r2SCAN gives V4Mo3Mn [P4/mmm] a calculated energy gap of 0.00 eV.